{"compound": "NaY(PO4)F", "space_group": "C2/m, no. 12", "system": "Na antisite on the Y site", "method": "DFT-HSE06", "remark": "further charges may be stable", "(−2/−1) defect level above the top of the valence band [eV]": 1.42, "(−2/−1) defect level below the bottom of the conduction band [eV]": 6.10}
{"compound": "K3AlP2", "space_group": "P-1", "system": "Al vacancy, site 2i at 0.35 0.22 0.57, in the growth that favours it most", "method": "r2SCAN+rVV10 with HSE06 band edges", "remark": "further charges may be stable", "defect formation energy ΔH_D,q (q = +1, E_F = E_V) [eV]": 0.56, "defect formation energy ΔH_D,q (q = 0, E_F = E_V) [eV]": 1.39, "defect formation energy ΔH_D,q (q = -1, E_F = E_V) [eV]": 1.98, "defect formation energy ΔH_D,q (q = -2, E_F = E_V) [eV]": 3.35, "defect formation energy ΔH_D,q (q = -3, E_F = E_V) [eV]": 4.71}
{"compound": "Mg2Cd3TeS4", "space_group": "I-4m2", "system": "Mg vacancy", "method": "r2SCAN+rVV10 with HSE06 band edges", "remark": "further charges may be stable", "unpaired-spin count for q = -1": 1, "unpaired-spin count for q = -2": 0.00}
{"compound": "YAG (yttrium aluminum garnet)", "space_group": "Ia-3d, no. 230", "system": "pair of Al_Y and Y_Al antisite defects, charge: 0", "method": "DFT-r2SCAN", "energy required to interchange two atoms on nearby lattice sites [eV]": 3.63}